First-principles data

At the DFT (r2SCAN) level, Co at an Al site of the [-111] Σ7 (321) symmetric tilt grain boundary in RuAl with the CsCl structure (solute swapped for an Al atom 2.2 Å from the plane of the boundary, one per 1.00 nm² of boundary area) (remark: not checked against measurements) shows a segregation energy from a substitutional site in bulk RuAl (negative if bound) of -0.09 eV.

According to binary-encounter-Bethe (BEB) theory on G0W0 levels//ωB97X-D3(BJ), gaseous TaHF3 (name: trifluorohydridotantalum) (remark: not checked against measurements) has an electron-impact ionization rate coefficient (Maxwellian electrons, kT = 2 eV) of 1.8e-16 m³/s, an electron-impact ionization rate coefficient (Maxwellian electrons, kT = 3 eV) of 1.3e-15 m³/s, an electron-impact ionization rate coefficient (Maxwellian electrons, kT = 5 eV) of 8.4e-15 m³/s and an electron-impact ionization rate coefficient (Maxwellian electrons, kT = 10 eV) of 4.7e-14 m³/s.

According to optB88-vdW//rev-vdW-DF2, HCHO(ads) → HCO(ads) + H(ads) on Ru(0001) at a CH₂CHCHCH₂ precoverage of 2.0 nm⁻² (lateral cell area: 1.02 nm²) (remark: not checked against measurements; an adsorbed state may be short-lived) has a reaction energy (each species adsorbed separately) of -0.33 eV.

According to LAK on r2SCAN geometries, an In atom (bonded to 6 O; 3.81 Å from the defect) at interstitial H (charge +1; as a hydroxyl; nearest metals In at 2.4 Å, In at 2.7 Å, In at 2.8 Å, In at 2.9 Å and In at 3.7 Å) in a-In₂O₃ (remark: such values missed their lab check, which had only other elements; a learned potential made the glass) has a quadrupole coupling C_Q of ¹¹⁵In of 168 MHz.

According to harmonic transition-state theory on RPBE//rev-vdW-DF2, the reaction Ir(CH2CH)(C2H4)(acac)* → Ir(C2H4)(acac)* + CH2CH* on Ir(100) (acac: acetylacetonate) has a log10 of the forward rate constant in s⁻¹ (200 °C) of 5.0, a log10 of the forward rate constant in s⁻¹ (300 °C) of 6.5, a log10 of the forward rate constant in s⁻¹ (400 °C) of 7.6 and a log10 of the backward rate constant in s⁻¹ (300 °C, per site at unit coverages) of 2.1.

According to hybrid DFT (HSE06), Ge on Si's site near the interface of pseudomorphic Si0.5Ge0.5 on Si(001) (Δz = 2.0 Å into Si from interface 1, site with coordination 4 (all Si)) (remark: one site in one model; shallow levels aren't counted) has a stable charge across the gap of Si0.5Ge0.5 of 0.00 e.

According to DFT (r2SCAN), substitutional La on the Zr site in zirconium diboride (space group P6/mmm) has a Bader charge of La of 1.20 e, a magnetic moment of La of 0 μB, a relaxation volume of 11.7 Å³, a shortest La-B distance of 2.63 Å and a shortest La-Zr distance of 3.18 Å.

According to DFT (PBEsol), Ni in place of Si at the MoSi₂(110) (tetragonal) / TiN(111) (Ti-terminated) coincidence interface (one solute per 0.71 nm² of interface, lattice-matched at 4:9 surface cells with a 0.1° twist, mismatch strain of 0.9% and 0.6% taken up by TiN) (remark: the same calculation in r2SCAN missed its lab check; an idealized interface, with no sites tried inside the TiN; the conductor would break within itself first) has a Rice-Wang change in the work of separation per solute atom (negative if embrittling) (solute on the TiN fracture surface) of 0.92 eV.

At the RPBE//r2SCAN+rVV10 level, the etch step SF6(g) → F (on 3 Co) + SF5 (on 2 Co), where the SF5 is held only through its F, with no bond from its S to the surface (SF6 breaking its S-F bond) on bare Co(0001) (0.84 nm² cell) (remark: not checked against measurements) shows an adsorption energy before reaction (negative if bound) of 0.18 eV and a reaction energy (from the separated reactants to the product) of -1.62 eV.

According to PBE0-D3(BJ)//ωB97X-D3(BJ), the gas-phase ion-pair formation e⁻ + TiCl3(dmae) → TiCl2(dmae)⁺ + Cl⁻ + e⁻ (dmae: 2-dimethylaminoethoxo) (remark: not checked against measurements) has a thermochemical threshold energy at 0 K of 6.63 eV.

At the optB88-vdW//rev-vdW-DF2 level, AlH(CH₃)₂* → Al(CH₃)₂* + H* on Al/Ni-terminated NiAl(110) with 2.4 acac per nm² (1.64 nm² cell, acac: acetylacetonate) (remark: the same calculation in rev-vdW-DF2 missed its lab check on clean surfaces' barriers) shows an energy of the transition state relative to the gas-phase reactant of -1.60 eV.

At the RPBE//rev-vdW-DF2 level, the reaction Co(CH₃CH(CH₃)NCHCNCH(CH₃)CH₃)* → Co* + CH₃CH(CH₃)NCHCNCH(CH₃)CH₃* on Co/Si-terminated CoSi₂(110) (remark: an earlier saddle may be higher) shows an activation barrier from the adsorbed reactant of 0.19 eV.